Task: estimate the DFT (r2SCAN) result for an H atom (neighbours Ga at 1.80 Å (which has 4 O), In at 1.96 Å (4 O); nearest O at 2.54 and 2.65 Å) at an O vacancy holding one H (charge +1; as H on metal; the missing O was bonded to 1 In, 1 Ga and 1 Zn; nearest metals Ga at 2.0 Å, In at 2.1 Å, Zn at 2.7 Å, In at 3.1 Å and Ga at 3.4 Å) in amorphous InGaZnO4 (cooled at 270 K/ps) (remark: such values missed their lab check, which had only other elements; a learned potential made the glass).
Answer: quadrupole coupling C_Q of ²H 0.057 MHz and field-gradient asymmetry η 0.17